{"formula": "LuNi2Al5", "sg": "Immm", "xc": "r²SCAN", "density of states within about 0.2 eV of the Fermi level [states/eV per atom]": 0.272}
{"formula": "Cs2MnF4", "sg": "I4/mmm", "xc": "HSE", "magnetic moment [μB per atom]": 0.71}